First-principles data

- Al diffusion along the (10-12)[1-210] symmetric tilt grain boundary in hcp Ru: GGA-PBEsol (remark: the same calculation in r2SCAN missed its lab check) energy barrier for migration along [1-210] of the pair formed by Al on a Ru site and a Ru vacancy 2.27 eV, energy barrier for migration along [10-1-1] of the pair formed by Al on a Ru site and a Ru vacancy 2.70 eV, activation energy for migration of the Al interstitial or interstitialcy along [1-210] 0.55 eV